First-principles data

HSE gives orthorhombic CrCoNiPt (space group Pmmm) an average DOS within approximately ±0.4 eV of the Fermi level of 0.445 states/eV per atom, a spin polarisation of the electronic states near the Fermi level of 1.02 % and a largest atomic spin magnetic moment of 3.691 Bohr magnetons.

r²SCAN gives magnesium substituting for titanium in monoclinic TiMo2Al8 (space group Cm) (substituted fraction x = 1/5) an average DOS within approximately ±0.4 eV of the Fermi level of 0.378 states/eV per atom.